Calculated properties

When Si on the N site in Al₆C₃N₂ [R-3m] (1 in 6) is calculated with PBE (remark: doubtful), the energy of substitution is 5.07 eV. We ran PBE on Ga on the Si site (5-fold site) in RhLaSi₃ [I4mm] (1 in 15) (remark: doubtful: it includes the strain energy of another functional's geometry) and found that its energy of substitution is 0.05 eV.